DFT results

With r2SCAN+rVV10, we obtain for ordered In0.5Al0.5Te (No. 140) an energy of decomposition releasing solid tellurium of 0.90 eV per Te atom and a mass fraction released as Te in the first step of 64.3 %. With r2SCAN+rVV10, we obtain for Tl2InAlTe4 (I-42m) an energy of decomposition releasing solid tellurium of 0.92 eV per Te atom and a mass fraction released as Te in the first step of 17.9 %.